[B2GP-PLYP-D3(BJ)//ωB97X-D3(BJ)] gas-phase dissociative ionization e⁻ + GaH3(NHMe2) → GaH3 + HNMe2⁺ + 2 e⁻ (remark: not checked against measurements): thermochemical threshold energy at 0 K = 9.27 eV
[PBE0-D3(BJ)//ωB97X-D3(BJ)] loss of F⁻ on electron attachment to an isolated C2F5CH=CH2 molecule to leave neutral CF3CFCHCH2, parent molecule: 3,3,4,4,4-pentafluoro-1-butene (remark: not checked against measurements): thermochemical threshold energy at 0 K = 0.96 eV
[PBE0-D3(BJ)//ωB97X-D3(BJ)] the gas-phase dissociative electron attachment e⁻ + RhCp → Rh + Cp⁻ (remark: not checked against measurements; a ground state's spin is unsure; an atom's spin-orbit lowering may be too small): thermochemical threshold energy at 0 K = 1.35 eV
[B2GP-PLYP-D3(BJ)//ωB97X-D3(BJ)] gas-phase dissociative ionization e⁻ + ZrCpMe → ZrMe⁺ + Cp + 2 e⁻ (remark: not checked against measurements): thermochemical threshold energy at 0 K = 10.84 eV
[r2SCAN-D4//ωB97X-D3(BJ)] dissociative electron attachment to gas-phase ReO3(OH) yielding ReO2(OH)⁻ + O (remark: not checked against measurements): thermochemical threshold energy at 0 K = 4.60 eV
[B2GP-PLYP-D3(BJ)//ωB97X-D3(BJ)] gas-phase dissociative ionization e⁻ + VO(OMe)3 → VO(OMe)2 + OCH3⁺ (rearranged) + 2 e⁻ (remark: not checked against measurements): thermochemical threshold energy at 0 K = 11.26 eV
[CCSD(T)//ωB97X-D3(BJ)] gas-phase dissociative ionization e⁻ + SH(OEt) → S(OEt)⁺ + H + 2 e⁻ (remark: not checked against measurements): thermochemical threshold energy at 0 K = 11.96 eV
[r2SCAN-D4//ωB97X-D3(BJ)] gas-phase electron–CBrI3 collision process yielding the CI3⁺ fragment ion, a neutral Br atom and 2 free electrons: thermochemical threshold energy at 0 K = 9.41 eV
[B2GP-PLYP-D3(BJ)//ωB97X-D3(BJ)] gas-phase dissociative ionization e⁻ + WMe4 → WMe3⁺ + CH3 + 2 e⁻ (remark: not checked against measurements; a ground state's spin is unsure): thermochemical threshold energy at 0 K = 9.86 eV
[r2SCAN-D4//ωB97X-D3(BJ)] the gas-phase dissociative electron attachment e⁻ + InEt2Cl → InEt2⁻ + Cl (remark: not checked against measurements): thermochemical threshold energy at 0 K = 3.11 eV
[ωB97M-V//ωB97X-D3(BJ)] the gas-phase dissociative electron attachment e⁻ + CuCp(PH3) → CuCp⁻ + PH3 (remark: not checked against measurements; a structure keeps a stray imaginary mode): thermochemical threshold energy at 0 K = 0.93 eV
[PBE0-D3(BJ)//ωB97X-D3(BJ)] electron-impact fragmentation of PO2Cl gas into the cation PO2⁺ and the atomic anion Cl⁻ (remark: not checked against measurements): thermochemical threshold energy at 0 K = 10.88 eV